Computed values

crystal	symmetry	functional	remark	formation energy [eV/atom]
Sn3GeTe4	P2/c	rev-vdW-DF2	doubtful: it includes the strain energy of another functional's geometry	-0.25
Rb4CsH5	R-3m	vdW-DF3-opt2	doubtful: it includes the strain energy of another functional's geometry	-0.26
K2CP2	I4/mmm	rSCAN	doubtful: it includes the strain energy of another functional's geometry	-0.15
Sr3RuS6 (strontium ruthenium sulfide)	R-3c	r2SCAN-L	doubtful: it includes the strain energy of another functional's geometry	-1.27
Pb2Sn2STe3	P4mm	r²SCAN	-	-0.37
Ir-Rh-Pb compound IrRhPb4	P4/mmm	RPA@r2SCAN	-	0.03
Ca-Ce-Pd compound Ca3CePd4	P4/mmm	SOGGA	-	-0.54
MoTaS4 (molybdenum tantalum sulfide)	Pmmn	r2SCAN+D3(BJ)	-	-1.17
Mg5Be2Se3Te4	R3m	r²SCAN	-	-1.02
HgZn3Se2Te2	Pmm2	GGA-PBEsol	-	-0.42
CdTiBr6 (cadmium titanium bromide)	R-3	PET-OMAD-S (machine-learned potential)	-	-1.12
Sn3O4 (tin oxide)	Pbam	GGA-PBEsol	-	-1.46
Ta-Mn-Hg compound Ta3Mn8Hg	P3m1	GGA-PBEsol	-	-0.15
Li-Pt compound Li7Pt2	P-31m	GGA-PBEsol	-	-0.25
La-Sc-Ni compound La2ScNi9	R-3m	SOGGA	doubtful: it includes the strain energy of another functional's geometry	-0.30
Ti5C6 (titanium carbide)	Cmmm	r²SCAN	-	-0.33